NaZnAsO4 (I-4)
functional: DFT (LDA)
remark: doubtful: it includes the strain energy of another functional's geometry
formation energy: -1.62 eV/atom

Pb4Cd2Se5Te (P-3m1)
functional: PET-OMAD-S (machine-learned potential)
formation energy: -0.47 eV/atom

NbSiSb (P4/nmm)
functional: r2SCAN+SOC
remark: doubtful: it includes the strain energy of another functional's geometry
formation energy: -0.46 eV/atom

Sr2ZnGeN (P21/m)
functional: PET-OMat-S (machine-learned potential)
formation energy: -0.56 eV/atom

WSi (P4/nmm)
functional: rev-vdW-DF2
remark: doubtful: it includes the strain energy of another functional's geometry
formation energy: -0.21 eV/atom

Ti3Mo5 (C2/m)
functional: DFT-PBEsol
formation energy: -0.12 eV/atom

PtNiS4 (P2/m)
functional: rev-vdW-DF2
formation energy: -0.43 eV/atom

BaGeP2 (I-42d)
functional: MACE-MPA-0 (machine-learned potential)
formation energy: -0.58 eV/atom

V15Co (Cmmm)
functional: MACE-MPA-0 (machine-learned potential)
formation energy: -0.04 eV/atom

Sn2ZrF8 (C2/m)
functional: rVV10
formation energy: -3.07 eV/atom

Sc2ZrO (Cmmm)
functional: MACE-MPA-0 (machine-learned potential)
formation energy: -1.54 eV/atom

CaCoSb2 (P4/nmm)
functional: r2SCAN+rVV10
remark: doubtful: it includes the strain energy of another functional's geometry
formation energy: -0.49 eV/atom

RbHgBr3 (C2/m)
functional: DFT-HSE06
formation energy: -1.17 eV/atom

La2CuSi2 (C2/m)
functional: DFT-HSE06
remark: doubtful: it includes the strain energy of another functional's geometry
formation energy: -0.72 eV/atom

LiAl3In2S4Se4 (P-4)
functional: DFT-PBEsol
formation energy: -0.83 eV/atom

NbV2W9 (Immm)
functional: r2SCAN+SOC
formation energy: -0.06 eV/atom

K6Na6BiSb3 (Cm)
functional: DFT-r2SCAN
remark: doubtful: it includes the strain energy of another functional's geometry
formation energy: -0.55 eV/atom

Ag2Ga4As2SeS3 (C2)
functional: PET-OMat-S (machine-learned potential)
formation energy: -0.41 eV/atom

Ba5Bi2O2 (C2/m)
functional: PBEsol+D3
formation energy: -1.84 eV/atom

MnFe3Co4Ni8 (Pmm2)
functional: DFT-PBEsol
formation energy: -0.05 eV/atom

perovskite SrHfS3 (Pnma)
functional: rVV10
remark: doubtful: it includes the strain energy of another functional's geometry
formation energy: -2.00 eV/atom

MgZnSe2 (Pm)
functional: DFT-HSE06
formation energy: -1.13 eV/atom

Sc3Au2AlZn3 (Cm)
functional: r2SCAN-L
remark: doubtful: it includes the strain energy of another functional's geometry
formation energy: -0.55 eV/atom

Cd3Hg3S2Se4 (P1)
functional: DFT-r2SCAN
formation energy: -0.49 eV/atom

MnIr3 (P63/mmc)
functional: DFT-r2SCAN
remark: not the ground state
formation energy: -0.18 eV/atom

AgZnPS2O2 (C2)
functional: DFT-r2SCAN
formation energy: -1.11 eV/atom

Cs6GaBAs4 (C2)
functional: PBEsol+D3(BJ)
formation energy: -0.51 eV/atom

MnMoP2 (P63/mmc)
functional: DFT-PBEsol
formation energy: -0.69 eV/atom

MgCdZn2Te4 (P3m1)
functional: r2SCAN+rVV10
formation energy: -0.63 eV/atom

MgLa2Al (P4/mmm)
functional: DFT-PBEsol
formation energy: -0.22 eV/atom

La2AgSi (P21/m)
functional: DFT-HSE06
remark: doubtful: it includes the strain energy of another functional's geometry
formation energy: -0.51 eV/atom

Al2SbBi (I-42d)
functional: DFT-PBEsol
formation energy: -0.01 eV/atom